Compound  Space group  Method  Remark  Result
monoclinic ZnZrNb₂O₈  P2  r2SCAN meta-GGA  signs depend on the cell's orientation  52 component of the linear electro-optic tensor r -0.17 pm/V; 32 component of the linear electro-optic tensor r -0.09 pm/V
monoclinic Cu₂CdSiTe₂S₂  C2  r2SCAN meta-GGA  signs depend on the cell's orientation  12 component of the linear electro-optic tensor r -1.11 pm/V; 61 component of the linear electro-optic tensor r -0.74 pm/V